| crystal | space group | theory | shear modulus (Hill average) [GPa] | Young's modulus (Hill average) [GPa] | elastic constant C11 [GPa] | elastic constant C12 [GPa] | elastic constant C13 [GPa] | elastic constant C33 [GPa] |
|---|---|---|---|---|---|---|---|---|
| CsMoBr6 | R-3m | MACE-MPA-0 (machine-learned potential) | 2.06 | 5.72 | 9.22 | 7.38 | 5.92 | 21.58 |